HSE06 on r2SCAN+rVV10 geometries run on parallel-stacked 6-layer WSe2 with an AbA BcB AbA BcB AbA BcB sequence, sites lettered from the bottom, anions in capitals (remark: not checked against measurements) finished: theoretical band gap Eg = 1.61 eV
HSE06 on r2SCAN+rVV10 geometries run on single-layer Ga2S3 with an α-In2Se3-type structure, at -2% biaxial strain, relaxed from a polar start, fourfold metal below and sixfold above (remark: not checked against measurements) finished: theoretical band gap Eg = 2.66 eV
HSE06 on r2SCAN+rVV10 geometries run on α-PbO2-type (TiO2)_16 cell with 2 × Sc_Ti and 1 × V_O, lowest arrangement found, stress-free, space group P1 (remark: not checked against measurements; the α-PbO2-type cell's phonons weren't tested) finished: theoretical band gap Eg = 4.15 eV
r2SCAN+rVV10 run on antipolar orthorhombic (Pbca) Hf0.5Zr0.5O2 with Sc on 6.25% of the cation sites and compensating vacancies on 1.56% of the O sites, clamped to the polar phase's (001) plane at +3% biaxial strain, in its own lowest orientation, one quasi-random Hf15Zr15Sc2O63 cell (remark: not checked against measurements) finished: theoretical band gap Eg (counting any defect levels) = 3.97 eV
r2SCAN run on Al,F-codoped t-ZrO2 (P42/nmc) with 12.5% Al on the cation sublattice and 6.25% F on the anion sublattice, stress-free, one quasi-random Zr28Al4O60F4 cell (remark: not checked against measurements) finished: theoretical band gap Eg (counting any defect levels) = 4.56 eV
r2SCAN+rVV10 run on zinc blende AlN doped with 25% Cr on the cation sites, stress-free, one quasi-random Al36Cr12N48 cell (remark: the same calculation in HSE06 missed its lab check; an electronic state is unsure; a structure has almost no gap, so the k-mesh may be too coarse) finished: theoretical band gap Eg (counting any defect levels) = 0.11 eV
HSE06 on r2SCAN+rVV10 geometries run on layered hexagonal AlN alloyed with Zn and Si (8.33% and 8.33% of the cation sublattice, respectively), flat layers imposed, clamped to the wurtzite phase's (0001) plane at 0% biaxial strain, one quasi-random Al40Zn4Si4N48 cell (remark: this method missed its lab check) finished: theoretical band gap Eg (counting any defect levels) = 4.48 eV
HSE06 on r2SCAN+rVV10 geometries run on polar orthorhombic (Pca21) ZrO2 with Y on 6.25% of the cation sites and Nb on 6.25% of the cation sites, (001) film at -2% biaxial strain, one quasi-random Zr28Y2Nb2O64 cell, uniform polarization reversal with the polar and spacer layers swapping roles finished: theoretical band gap Eg (at the transition state) = 4.68 eV